LiTiON [Pmmn] by DFT-r2SCAN -> energy separation between the two highest valence bands 0.23 eV
NaZnUN3 [P21/m] by DFT-r2SCAN -> energy separation between the two highest valence bands 0.49 eV